First-principles data

r2SCAN meta-GGA run on cubic In4Te3N in Pm-3m, no. 221 finished: volume = 26.6 Å³ per atom
r2SCAN meta-GGA run on YScCuAg in F-43m finished: density = 6.180 g/cm³, mean distance to the nearest neighbour = 2.987 Å, lattice constant a = 6.897 Å, mean distance from the Cu site to its 8 nearest neighbours = 2.987 Å
PET-MAD-S 1.6+D3(BJ) (machine-learned potential) run on Cd2HgZn3S6 in P3m1, -1% biaxial strain in the (10-10) plane finished: energy relative to the unstrained cell = 1.379 meV/atom, mean in-plane stress, positive in tension = -1.006 GPa
r2SCAN meta-GGA run on tetragonal CaLiAs in I4/mmm, no. 139 finished: formation energy = -1.06 eV per atom
MACE-MPA-0+D3(BJ) (machine-learned potential) run on Ag2ZnGeS3Te in Cm, on the lattice of Ag2ZnSnS3Te finished: lowest optical phonon at the zone centre (negative if imaginary) = 42.09 cm⁻¹
DD-RSH-CAM run on cubic Sr2Pb in Fm-3m, no. 225 finished: theoretical band gap = 0.77 eV
HSE12 run on tetragonal ordered Mo0.625W0.375 in P4/mmm, no. 123, using the Ta5W3 cell parameters finished: density of states within about 0.2 eV of the Fermi level = 0.381 states/eV per atom
HSE06 hybrid DFT run on Zn2CdHgS3Se in Pm, +1.2% biaxial strain in the (001) plane finished: longest distance from Cd to its first shell of neighbours = 2.574 Å, strain normal to the (001) plane = -1.114 %